{"formula": "NbHf5TiC7", "sg": "Cm", "xc": "HSE03", "N(E) within ~0.4 eV of E_F [states/eV per atom]": 0.160}
{"formula": "Cu2CaBaSi2", "sg": "P-3m1", "case": "neutral Ca_{i} defect, 24-atom cell", "xc": "HSE06", "N(E) within ~0.4 eV of E_F [states/eV per atom]": 0.337}
{"formula": "SnPt7", "sg": "Fm-3m", "case": "In_{Sn} defect, 1 in 4", "xc": "PBEsol", "N(E) within ~0.4 eV of E_F [states/eV per atom]": 0.995}
{"formula": "Ti4HfC2N3", "sg": "R3m", "case": "neutral V_{Ti} defect (site 4 of 4), 40-atom cell", "xc": "HSEsol", "N(E) within ~0.4 eV of E_F [states/eV per atom]": 0.215}